K3Nd2HoO6 (space group C2/m); r2SCAN shifted to the HSE06 gap; refractive index extrapolated to infinite wavelength: 1.83; optical permittivity ε_opt: 3.34; index of refraction at 589 nm: 1.86; long-wavelength birefringence: 0.085; Δn at 589 nm: 0.092; V-number: 38
Ca2CuAuSb2 (space group Pm), 121Sb Mössbauer spectrum; r²SCAN; average Mössbauer isomer shift (IS) referenced to InSb: 1.04 mm/s
MnPt5 (space group C2/m); r²SCAN; elastic stiffness C46: -20.6 GPa
CaCu3Ge4O12 (space group Im-3); r²SCAN; number of 2p electrons per oxygen atom in filled states: 5.1; VBM-referenced center of mass of the occupied O 2p partial DOS: -3.55 eV
MgCoAl4 (space group Pmma); r²SCAN; density of states at the Fermi energy: 0.24 per eV per atom
C14H12O8S4 (space group P-1); r2SCAN+rVV10; number of 3p electrons per sulfur atom in filled states: 3.7; VBM-referenced center of mass of the occupied S 3p partial DOS: -4.94 eV
Ca2Hf7O16 (space group R-3); HSE06; theoretical energy band gap: 5.97 eV
Mn2SnSe4 (space group Pnma); r2SCAN+rVV10; electric field gradient Vzz at Sn: -2.33 ×10²¹ V/m²; quadrupole asymmetry parameter for tin: 0.70
K4Pu3SbS8 (space group R-3m); r2SCAN+rVV10; unsigned on-site spin magnetic moment (Pu, w/ SOC): 4.57 μ_B; net spin moment with SOC: 14.55 μB per formula unit
Y5ZnAl4 (space group P4/mmm); r²SCAN; average Bader volume of Y: 17.7 Å3; average Bader volume of Zn: 26.6 Å3; average Bader volume of Al: 29.3 Å3
Fr2AmB2O7 (space group C2/c); r²SCAN; minimum boron–oxygen bond distance d_min: 1.35 Å; minimum americium–oxygen bond distance d_min: 1.79 Å; minimum francium–oxygen bond distance d_min: 3.09 Å
PdCu2Zn6 (space group P-62m); r²SCAN; formation energy from the elements: -0.15 eV/atom
Na2LiCeI6 (space group R3); r2SCAN+U; volume: 38.7 A^3/atom
InNpBr4 (space group C2/c); r2SCAN+rVV10; me* along c: 35 m_0
distorted trirutile CrTa2O6; r2SCAN+U shifted to the HSE06 gap; refractive index extrapolated to infinite wavelength: 2.60; optical permittivity ε_opt: 6.76; index of refraction at 589 nm: 1.48; long-wavelength birefringence: 0.223; Δn at 589 nm: 1.669; direct absorption edge (α = 1 μm⁻¹): 1.59 eV
NaLuPo2 (space group R-3m); r2SCAN+rVV10 shifted to the HSE06 gap; theoretical E_onset − Eg: 0.59 eV; direct absorption edge (α = 10 μm⁻¹): 2.44 eV; α at 589 nm (direct transitions only): 0.00 per μm; limiting efficiency of a 0.5-micrometre-thick solar cell based on the direct absorption spectrum: 12.6 %
NaEuHfNbO6 (space group F-43m); r²SCAN; Eu magnetic moment: 6.80 μ_B; Nb magnetic moment: 0.04 μ_B
CsRb(NO3)2 (space group C2/c); HSE06; theoretical energy band gap: 5.20 eV
La3Ni8Rh (space group R-3m); r²SCAN; plasma frequency ωp: 2.30 eV; r.m.s. Fermi speed: 2.35 ×10⁵ m/s; ρλ: 23.6 ×10⁻¹⁶ Ω m²; lowest free-carrier plasma energy: 1.98 eV; plasma frequency along the direction where it is highest: 2.44 eV; resistivity–mean free path product along the best axis: 21.7 ×10⁻¹⁶ Ω m²
AcCu2GeSi (space group I4mm); r²SCAN; number of 4s electrons per germanium atom in filled states: 1.4; occupied Ge 4s band centre relative to EF: -8.77 eV; number of 4p electrons per germanium atom in filled states: 3.1; occupied Ge 4p band centre relative to EF: -2.99 eV; number of 3p electrons per silicon atom in filled states: 3.1; occupied Si 3p band centre relative to EF: -3.11 eV
MgPu2O8 (space group C2/m); r²SCAN; minimum plutonium–oxygen bond distance d_min: 1.84 Å; minimum magnesium–oxygen bond distance d_min: 2.01 Å
Bi2RhS4 (space group C2/m); HSE06; maximum absolute local magnetic moment on Rh (atomic-sphere integration): 0.55 μ_B
Sc3Ni2In (space group P4/mmm); r²SCAN; average partial charge on scandium by Bader partitioning: 1.45 e; average partial charge on nickel by Bader partitioning: -1.61 e; average partial charge on indium by Bader partitioning: -1.12 e
Zr2Mn3Fe (space group C2); r²SCAN; ρλ along the worst axis: 22.5 ×10⁻¹⁶ Ω m²
LaPd7P2 (space group I4/mmm); r²SCAN; ρλ along the worst axis: 29.8 ×10⁻¹⁶ Ω m²
Y2PdAl6Si4 (space group R-3m); r²SCAN; plasma frequency ωp: 3.93 eV; r.m.s. Fermi speed: 7.25 ×10⁵ m/s; ρλ: 24.3 ×10⁻¹⁶ Ω m²; lowest free-carrier plasma energy: 1.94 eV; plasma frequency along the direction where it is highest: 4.61 eV; resistivity–mean free path product along the best axis: 17.9 ×10⁻¹⁶ Ω m²
K4Ce3ZrS8 (space group R-3m); HSE06; theoretical energy band gap: 0.32 eV
Sc2AgZn6 (space group P6/mmm); r²SCAN; volume-specific absorption cross-section σ_abs/V of a small sphere in H₂O (400–700 nm): 16 μm²/μm³; volume-specific absorption cross-section σ_abs/V of a small sphere in H₂O (700–1350 nm): 5.3 μm²/μm³
Nb2RuAu (space group P4/mmm); r²SCAN; ρλ along the worst axis: 15.7 ×10⁻¹⁶ Ω m²
CsYIn2Br6 (space group R3); r2SCAN+rVV10; energy above hull (E_hull): 72 meV per atom; cohesive energy: 3.46 eV/atom; volumetric mass density: 4.07 g/cm3
AgMnPaS4 (space group Imma); r2SCAN shifted to the HSE06 gap; theoretical E_onset − Eg: 0.19 eV; direct absorption edge (α = 10 μm⁻¹): 2.30 eV; α at 589 nm (direct transitions only): 2.0 per μm; limiting efficiency of a 0.5-micrometre-thick solar cell based on the direct absorption spectrum: 20.3 %
La2Cu3AuSn4 (space group P-4m2); r²SCAN; average Bader volume of La: 23.7 Å3; average Bader volume of Cu: 17.1 Å3; average Bader volume of Au: 24.9 Å3; average Bader volume of Sn: 24.6 Å3